Calculated properties

* BaSr2Sb2 (P-3m1): vdW-DF3-opt1 (remark: without LO-TO splitting) highest phonon wavenumber at q = 0 (without LO–TO splitting) 129 cm^-1
* In4SiGeS2Te4 (Amm2): WC calculated band gap Eg 0.00 eV
* Sn2Si3C3 (Pm), +1% biaxial strain in the (100) plane, other dimensions held: DFT (r2SCAN) (remark: without LO-TO splitting) highest phonon wavenumber at q = 0 (without LO–TO splitting) 991 cm^-1
* Zr3V3N4 (R32): DFT-PBEsol (remark: without LO-TO splitting) highest phonon wavenumber at q = 0 (without LO–TO splitting) 682 cm^-1
* Zr3SSe5 (P31m): DFT (LDA) (remark: doubtful: it includes the strain energy of another functional's geometry) formation enthalpy -1.39 eV/atom
* Zn2HfO4 (Fd-3m): PET-MAD-S 1.6 (machine-learned potential) (remark: without LO-TO splitting) highest phonon wavenumber at q = 0 (without LO–TO splitting) 764 cm^-1
* Mg7In (Fm-3m): DFT (LDA) D(E) averaged from about 0.2 eV below to about 0.2 eV above EF 0.407 states/eV per atom
* Sr2AuBiO6 (C2/m), +0.8% biaxial strain in the (010) plane: DFT (r2SCAN) average volume per atom 15.3 Å^3/atom
* Hf2Ti2Ru (R-3m), on the lattice of Ti2Nb2Ru: LDA (VWN) D(E) averaged from about 0.2 eV below to about 0.2 eV above EF 0.956 states/eV per atom
* As4Te3SeCl4 (P1): rVV10 (remark: doubtful) me* 0.51 m0
* Cd5ZnO6 (P-4m2): PBEsol+D3(BJ)+U average volume per atom 18.4 Å^3/atom
* Ba4H4At3I (I4mm): DFT-PBEsol Debye temperature (elastic) 172.4 K